DFT results

| crystal | case | functional | remark | result |
|---|---|---|---|---|
| AlN(10-10) surface carrying 6.5 adsorbed fluorine atoms per nm², with no adsorbates beforehand | 0.93 nm² supercell | r²SCAN+rVV10 | a rebuilt layer, which a real surface needn't reach | number of broken back bonds in the cell 7 |
| low-density a-InGaZnO4 (ρ = 5.53 g/cm³) | O atom (bonded to 2 In and 2 Zn at 1.94 to 2.32 Å), pristine structure from quench run 4 | r²SCAN with semicore states | such values missed their lab check; a learned potential made the glass; the sign means little, as η is near 1 | quadrupole coupling C_Q of ¹⁷O 1.01 MHz |